Simulation summary

| formula | space group | system | theory | remark | result |
|---|---|---|---|---|---|
| Ga3AlP4 | P-43m | P on Al's site | r2SCAN with HSE06 band edges | - | transition level above valence band (+2/+1) 1.17 eV; transition level below conduction band (+2/+1) 1.12 eV; transition level above valence band (+1/0) 1.41 eV; transition level below conduction band (+1/0) 0.89 eV; transition level above valence band (0/-1) 2.09 eV; transition level below conduction band (0/-1) 0.21 eV |
| ZrSnS3 | Pnma, no. 62 | S monovacancy (V(S)), multiplicity 4, Wyckoff letter c, fractional position 0.27, 0.25, 0.22 | DD-RSH-CAM | further charges may be stable | transition level above valence band (+2/+1) 1.01 eV; transition level below conduction band (+2/+1) 0.64 eV; transition level above valence band (+1/0) 1.15 eV; transition level below conduction band (+1/0) 0.49 eV |